DFT results

## AgCdInS₃ (space group Cm, no. 8), element: Cd
PBEsol results
mean shielding of ¹¹³Cd: 3030 ppm
spread of ¹¹³Cd's shielding between its sites: 0 ppm